First-principles data

[vdW-DF-C09] PdGeS4 [P2/m], at 2 GPa (remark: without LO-TO splitting): highest Γ-point phonon frequency = 352 cm-1
[r2SCAN] Ge6S2SeTe3 [C2/m, monoclinic] (remark: doubtful: the gap is so narrow that the bands may be inverted): orientationally averaged effective hole mass (harmonic average) = 0.028 mₑ
[r2SCAN] MgYScAl [F-43m]: E_f = -0.3 eV per atom
[SevenNet-0 (machine-learned potential)] ordered In0.75Ga0.25P0.75As0.25 [Amm2, orthorhombic] (remark: without LO-TO splitting): highest Γ-point phonon frequency = 323 cm-1
[PBEsol] Pt6SnPb5 [R32], -2.25% biaxial strain in the (0001) plane (remark: without LO-TO splitting): highest Γ-point phonon frequency = 176 cm-1
[r2SCAN] L12 NbRh3, -2% (111) biaxial strain (remark: doubtful): total energy per atom referenced to zero strain = 23.13 meV per atom
[DD-RSH-CAM] spinel CdRh2O4: calculated band gap E_g = 3.6 eV
[r2SCAN] TaTi3Ge2 [I4mm]: electronic density of states near the Fermi level (within about 0.2 eV) = 0.696 states/eV per atom
[r2SCAN] MgRhCu2 [I-4m2], on the lattice of MgAgCu2: ⟨d_NN⟩ = 2.730 Å, Rh-site bond length averaged over the 12 nearest neighbours = 2.735 Å
[r2SCAN] beta-diantimony tetroxide (remark: without LO-TO splitting): highest Γ-point phonon frequency = 801 cm-1
[r2SCAN+D3(BJ)] InGa5Se6 [Cm]: CBM effective mass = 0.21 mₑ
[PBEsol] Zr3Pt3GeSi2 [Imm2, orthorhombic]: orientationally averaged effective hole mass (harmonic average) = 0.457 mₑ, Voigt–Reuss–Hill shear modulus = 66.85 GPa, E_Hill = 176.7 GPa, highest Gamma-point phonon wavenumber of the calculated cell = 316.1 cm-1, Poisson's ratio from the Hill-averaged bulk and shear moduli = 0.321, v_L (polycrystal) = 5.123 km/s